At the PET-OMat-S (machine-learned potential) level, WTaPt₂ (C2/m) shows a cell volume per atom of 16.0 Å^3/atom.
At the r2SCAN level, a Ni dopant on a Ru site in Ta₂RuCo₅ (Cmmm) (substituted fraction x = 1/4) shows an energy of substitution of -0.27 eV.
At the SG4 level, a neutral Ti vacancy in TiCuAl (I4mm) (27-atom cell, from the pure elements) shows a formation energy E_f of 2.54 eV.
At the MACE-MPA-0 (machine-learned potential) level, the (010) surface of BaMgSi (Pnma) (7.1 Å film) shows a surface energy of 0.69 J/m2.
At the PBEsol+D3(BJ) level, neutral H in an interstitial position in Cd₃Zn₃S₂Se₄ (Pm) (24 atoms per supercell) shows a computed widest DOS gap near the Fermi level E_F of 0.749 eV and a computed HOMO-LUMO gap of 0.000 eV.
At the r2SCAN+D3(BJ) level, neutral F in an interstitial position in Hf₂ZrTi₂S₁₀ (P-3m1) (45 atoms per supercell) shows a largest atomic shift in the host crystal of 0.480 Å.
At the HSE12s level, the (11-20) surface of CaYPd4Al2 (P-6m2) (8.6 Å film) shows a computed bandgap of 0.00 eV.
At the OFR2 level, In substituting for Zn in CdZnGeO4 (Imma) (1 in 4) (remark: doubtful: it includes the strain energy of another functional's geometry) shows an energy of substitution of 0.35 eV.
According to HSE06, a Zr dopant on a Ta site in TaMo₆ (R-3) (substituted fraction x = 1/5) has a mean density of states in a window of roughly ±0.4 eV centred on E_F of 0.416 states/eV per atom.
According to r2SCAN, Y₆Lu₂O (Fm-3m) has a mean density of states in a window of roughly ±0.4 eV centred on E_F of 1.249 states/eV per atom.
According to PBEsol, K₄InBrCl₄ (Cm) has a formation energy per atom of -1.71 eV atom⁻¹.
At the PBEsol level, a neutral Ta vacancy in Ta2WRu9 (P4/mmm) (48-atom cell) shows a mean density of states in a window of roughly ±0.4 eV centred on E_F of 1.093 states/eV per atom.
At the PBEsol level, V₁₁Ir (Immm) shows a minimum optical phonon frequency ω_min at the Γ point (imaginary modes negative) of 143.6 cm^-1.
According to r2SCAN, the (101) face of rutile SnO₂ (P4₂/mnm) (10.7 Å thin film) has an E_vac − E_VBM of 7.52 eV. When SnO2 (P42/mnm) is measured, the ionisation energy is 7.9 eV (valence band maximum relative to vacuum).
According to LDA, MoMn₂Si (C2/m) has a mean density of states in a window of roughly ±0.4 eV centred on E_F of 0.630 states/eV per atom.
At the vdW-DF-C09 level, SrPdPO₅ (C2/c) (remark: doubtful: a missing or small moment may come from starting with too little spin, or none) shows a mean density of states in a window of roughly ±0.4 eV centred on E_F of 0.520 states/eV per atom.
At the optB88-vdW level, the (11-20) face of NaLi₂LaP₂ (P-3m1) (8.6 Å thin film) shows an electron affinity of 2.52 eV.
According to r2SCAN+D3(BJ), K4InBr2Cl3 (C2/m) (remark: doubtful) has an electron effective mass of 0.69 m_0.
According to HSE06, the (11-20) surface of Ti2Cr2C3N (R-3m) (7.3 Å film) (remark: doubtful: it includes the strain energy of another functional's geometry) has a surface energy of 2.80 J/m2.
According to optB88-vdW, Sc substituting for Sn in kesterite Cu2ZnSnSe4 (I-4) (1 in 5) has a computed HOMO-LUMO gap of 0.000 eV.
According to PET-OMat-S (machine-learned potential), a neutral vacancy on the Si sublattice in In₂GeSiO₇ (Cm) (relative to the pure elements, supercell of 44 atoms) has a formation energy E_f of 12.50 eV.
According to HSE12, the (10-11) face of SrMg₂F₆ (P-31m) (13.6 Å thin film) has an electron affinity of 1.16 eV.
According to LDA, a Zn dopant on a Mg site (4-fold site) in Mg₂ScCu (P4mm) (25% Zn substitution) has a mean density of states in a window of roughly ±0.4 eV centred on E_F of 0.685 states/eV per atom.
According to HISS, a Sn dopant on an Ir site in Nb₃Ir (Pm-3n) (substituted fraction x = 1/8) has a mean density of states in a window of roughly ±0.4 eV centred on E_F of 0.527 states/eV per atom.